Calculated properties

1. RhRuZn2 [Fm-3m, cubic]: DFT-PBE total magnetic moment per atom 0.2 μ_B/atom